Computed values

crystal	symmetry	system	functional	remark	result
CuAu-type BiLi	-	(110) surface plane, 18.8 Å slab	AM05	-	average DOS within approximately ±0.2 eV of the Fermi level 0.443 states/eV per atom
SnTiS4	C2/m	isolated sheet, thickness of 3 layers	optB86b-vdW	doubtful	average DOS within approximately ±0.2 eV of the Fermi level 0.164 states/eV per atom
GeIn2Te4	R-3m	isolated sheet, thickness of 2 layers	LDA	doubtful: the result may owe much to the strain of another method's geometry	average DOS within approximately ±0.2 eV of the Fermi level 0.249 states/eV per atom
TiSi	-	(100) film, about 11 Å thick	PBEsol	doubtful	average DOS within approximately ±0.2 eV of the Fermi level 0.638 states/eV per atom
PdTiSi2	P21/m	-	PBEsol	-	average DOS within approximately ±0.2 eV of the Fermi level 0.341 states/eV per atom
Ga2TaScAs2	F222	(110) surface plane, 4.4 Å slab	PBE+rVV10L	-	average DOS within approximately ±0.2 eV of the Fermi level 0.449 states/eV per atom
CoNiSi2	Pmm2	-	LDA	-	average DOS within approximately ±0.2 eV of the Fermi level 0.483 states/eV per atom; mean magnitude of the group velocity on the Fermi surface 3.216 10⁵ m/s; maximum site-projected spin moment 0.073 μB
bcc iron	Im-3m	(111) surface plane, 5.6 Å slab	RPBE	-	average DOS within approximately ±0.2 eV of the Fermi level 1.484 states/eV per atom; spin polarization near the Fermi level 0.49 %; maximum site-projected spin moment 2.707 μB
Ge4SiC3	P3m1	(11-20) surface plane, 8.4 Å slab	PW91	-	average DOS within approximately ±0.2 eV of the Fermi level 0.281 states/eV per atom
nickel monoaluminide	R-3m	(11-20) surface plane, 5.5 Å slab	PBE	doubtful	average DOS within approximately ±0.2 eV of the Fermi level 0.573 states/eV per atom
Ta2HfV2C5	Immm	(010) surface plane, 6.6 Å slab	PBEsol	-	average DOS within approximately ±0.2 eV of the Fermi level 0.332 states/eV per atom
LiGe	I41/a	(110) surface plane, 10.5 Å slab	PBEsol	-	average DOS within approximately ±0.2 eV of the Fermi level 0.275 states/eV per atom